First-principles data

formula & space group & functional & result \\
\hline
WOCl4 & P-1 & r²SCAN+D3(BJ) & lowest Γ-point phonon frequency excluding acoustic modes (imaginary reported as negative) 38.12 cm-1 \\
VPd$_{2}$Au & Fmmm & DFT (PBEsol) & formation energy per atom -0.24 eV atom⁻¹ \\